Crystal & Symmetry & Theory & Result \\
\hline
SiS2 & Pna21 & r²SCAN & electrons per atom (filled shells, Si 3p) 2.2; electrons per atom (filled shells, S 3p) 4.6; band centre from the valence band top (filled shells, S 3p) -2.29 eV \\
tetragonal Ga$_4$Ir$_3$Ni & No. 139 & r²SCAN & electrons per atom (filled shells, Ni 3d) 8.9; band centre from the Fermi level (filled shells, Ni 3d) -2.04 eV; electrons per atom (filled shells, Ir 5d) 8.1; band centre from the Fermi level (filled shells, Ir 5d) -3.21 eV; electrons per atom (filled shells, Ga 4s) 1.0; band centre from the Fermi level (filled shells, Ga 4s) -8.25 eV \\
monoclinic AuBa$_5$P & No. 11 & r2SCAN+rVV10 & electrons per atom (filled shells, Ba 5p) 6.0; band centre from the Fermi level (filled shells, Ba 5p) -14.38 eV; electrons per atom (filled shells, Au 5d) 9.8; band centre from the Fermi level (filled shells, Au 5d) -4.58 eV; electrons per atom (filled shells, P 3p) 5.0; band centre from the Fermi level (filled shells, P 3p) -1.94 eV \\
triclinic Sn$_2$InNaBr$_6$ & No. 1 & r2SCAN+rVV10 & electrons per atom (filled shells, In 5s) 2.0; band centre from the valence band top (filled shells, In 5s) -2.14 eV; electrons per atom (filled shells, In 5p) 0.8; electrons per atom (filled shells, Sn 5s) 1.9; band centre from the valence band top (filled shells, Sn 5s) -4.93 eV; electrons per atom (filled shells, Sn 5p) 1.5 \\
orthorhombic Sb$_7$O$_6$F$_9$ & No. 39 & r2SCAN+rVV10 & electrons per atom (filled shells, F 2p) 5.6; band centre from the valence band top (filled shells, F 2p) -4.40 eV \\
tetragonal SnGa$_2$Pd$_9$ & No. 123 & r²SCAN & electrons per atom (filled shells, Pd 4d) 9.3; band centre from the Fermi level (filled shells, Pd 4d) -2.68 eV; electrons per atom (filled shells, Ga 4s) 1.2; band centre from the Fermi level (filled shells, Ga 4s) -6.40 eV; electrons per atom (filled shells, Ga 4p) 1.9; band centre from the Fermi level (filled shells, Ga 4p) -3.81 eV \\
orthorhombic AlZn$_3$Sr$_4$ & No. 25 & r²SCAN & electrons per atom (filled shells, Zn 3d) 10; band centre from the Fermi level (filled shells, Zn 3d) -7.29 eV; electrons per atom (filled shells, Al 3p) 3.5; band centre from the Fermi level (filled shells, Al 3p) -1.36 eV \\
triclinic C$_6$H$_{10}$Ag$_2$I$_2$N$_2$S$_2$ & No. 2 & r2SCAN+rVV10 & electrons per atom (filled shells, Ag 4d) 9.9; band centre from the valence band top (filled shells, Ag 4d) -3.01 eV; electrons per atom (filled shells, C 2p) 2.7; band centre from the valence band top (filled shells, C 2p) -6.32 eV; electrons per atom (filled shells, N 2p) 2.8; band centre from the valence band top (filled shells, N 2p) -5.98 eV \\
tetragonal Pd$_9$Ti$_2$Y & No. 123 & r²SCAN & electrons per atom (filled shells, Y 4d) 2.0; band centre from the Fermi level (filled shells, Y 4d) -2.97 eV; electrons per atom (filled shells, Ti 3d) 2.6; band centre from the Fermi level (filled shells, Ti 3d) -2.60 eV; electrons per atom (filled shells, Pd 4d) 9.3; band centre from the Fermi level (filled shells, Pd 4d) -3.11 eV \\
Tl3BiPo & P21/m & r2SCAN+rVV10 & electrons per atom (filled shells, Tl 6s) 1.7; band centre from the Fermi level (filled shells, Tl 6s) -5.98 eV; electrons per atom (filled shells, Tl 6p) 1.3; electrons per atom (filled shells, Bi 6s) 1.8; band centre from the Fermi level (filled shells, Bi 6s) -11.03 eV; electrons per atom (filled shells, Bi 6p) 3.1 \\
orthorhombic Hg$_2$AgAsO$_4$ & No. 55 & r²SCAN & electrons per atom (filled shells, As 4p) 1.2; band centre from the valence band top (filled shells, As 4p) -5.08 eV; electrons per atom (filled shells, O 2p) 5.1; band centre from the valence band top (filled shells, O 2p) -3.03 eV \\
monoclinic AuAgF$_4$ & No. 15 & r2SCAN+rVV10 & electrons per atom (filled shells, Ag 4d) 9.9; band centre from the valence band top (filled shells, Ag 4d) -0.90 eV; electrons per atom (filled shells, Au 5d) 8.7; band centre from the valence band top (filled shells, Au 5d) -4.01 eV; electrons per atom (filled shells, F 2p) 5.6; band centre from the valence band top (filled shells, F 2p) -4.22 eV \\
orthorhombic ordered TaW$_{0.25}$Mo$_{0.75}$ & No. 47 & r²SCAN & electrons per atom (filled shells, Ta 5d) 3.9; band centre from the Fermi level (filled shells, Ta 5d) -2.05 eV; electrons per atom (filled shells, W 5d) 5.0; band centre from the Fermi level (filled shells, W 5d) -2.02 eV; electrons per atom (filled shells, Mo 4d) 5.3; band centre from the Fermi level (filled shells, Mo 4d) -1.96 eV \\
triclinic KH$_2$C$_{10}$O$_8$S$_4$ & No. 2 & r²SCAN & electrons per atom (filled shells, K 3p) 6.0; band centre from the Fermi level (filled shells, K 3p) -12.54 eV; electrons per atom (filled shells, H 1s) 0.4; band centre from the Fermi level (filled shells, H 1s) -10.15 eV; electrons per atom (filled shells, C 2p) 2.1; band centre from the Fermi level (filled shells, C 2p) -6.52 eV \\
Fe2(TeO3)Cl2 & P21/m & r2SCAN+U+rVV10 & electrons per atom (filled shells, Fe 3d) 6.2; band centre from the valence band top (filled shells, Fe 3d) -3.35 eV; electrons per atom (filled shells, O 2p) 5.1; band centre from the valence band top (filled shells, O 2p) -4.01 eV; electrons per atom (filled shells, Te 5s) 1.4; band centre from the valence band top (filled shells, Te 5s) -9.12 eV \\
NaNdP2S6 & P-1 & r²SCAN & electrons per atom (filled shells, Nd 5d) 1.7; electrons per atom (filled shells, P 3p) 2.9; electrons per atom (filled shells, S 3p) 4.6; band centre from the valence band top (filled shells, S 3p) -2.10 eV \\